First-principles data

Cs1 N2 P1 in Fd-3m was studied in DFT-PBEsol, where its B0 equals 174 GPa.
LiYAuTl in F-43m was studied in DFT (LDA), where its B0 equals 90 GPa.
ordered AlSe0.75S0.25 in Cm was studied in rVV10, where its B0 equals 32 GPa.
As4 Be1 Ge1 Mn1 Si1 in I-4 was studied in SevenNet-l3i5 (machine-learned potential), where its B0 equals 69 GPa.